Simulation summary

harmonic transition-state theory on optB88-vdW//rev-vdW-DF2 gives H2(ad) → 2 H(ad) on Ru(10-15) (EtCp precoverage: 2.4 nm⁻²) (slab area 1.69 × 10⁻¹⁴ cm² per cell) (remark: the same calculation in rev-vdW-DF2 missed its lab check on clean surfaces' barriers; it may split as it lands) a log10 of the forward rate constant in s⁻¹ (200 °C) of 12.9, a log10 of the forward rate constant in s⁻¹ (300 °C) of 13.0 and a log10 of the forward rate constant in s⁻¹ (400 °C) of 13.0.
harmonic transition-state theory on optB88-vdW//rev-vdW-DF2 predicts that *Al(CH3)3 + *RhCl3 → *Al(CH3)3Cl + *RhCl2 on the mixed Al/Rh-terminated RhAl(110) surface (remark: the same calculation in rev-vdW-DF2 missed its lab check on barriers; close to its periodic image, so may depend on the cell's size; further bonds break past the saddle) has a log10 of the forward rate constant in s⁻¹ (200 °C, per site at unit coverages) of 9.2, a log10 of the forward rate constant in s⁻¹ (300 °C, per site at unit coverages) of 9.6 and a log10 of the forward rate constant in s⁻¹ (400 °C, per site at unit coverages) of 9.9.
harmonic transition-state theory on optB88-vdW//rev-vdW-DF2 predicts that the reaction Mo(NH2)(Cp)* → Mo(Cp)* + NH2* on Mo/N-terminated β-Mo2N(001) (remark: the same calculation in rev-vdW-DF2 missed its lab check on barriers) has a log10 of the forward rate constant in s⁻¹ (200 °C) of 3.0, a log10 of the forward rate constant in s⁻¹ (300 °C) of 4.8, a log10 of the forward rate constant in s⁻¹ (400 °C) of 6.0 and a log10 of the backward rate constant in s⁻¹ (300 °C, per site at unit coverages) of 7.7.
harmonic transition-state theory on r2SCAN+rVV10//rev-vdW-DF2 gives *CH2C(CH)CH2 → *CH2C(C)CH2 + *H on RuAl(100) (Al-terminated) (remark: the same calculation in rev-vdW-DF2 missed its lab check on barriers; the barrier may be too low, as DFT didn't follow the whole path) a log10 of the forward rate constant in s⁻¹ (200 °C) of 0.3, a log10 of the forward rate constant in s⁻¹ (300 °C) of 2.6, a log10 of the forward rate constant in s⁻¹ (400 °C) of 4.1 and a log10 of the backward rate constant in s⁻¹ (300 °C, per site at unit coverages) of 7.1.